Simulation summary

Formula  Case  Theory  Number of unpaired electrons in the +1 charge state  Number of unpaired electrons in the 0 charge state  Number of unpaired electrons in the -1 charge state
double perovskite Sr$_{2}$SmSbO$_{6}$  Li incorporated on the Sr sublattice (Li$_{\mathrm{Sr}}$)  r²SCAN with HSE06 band edges  0.00  1  0.00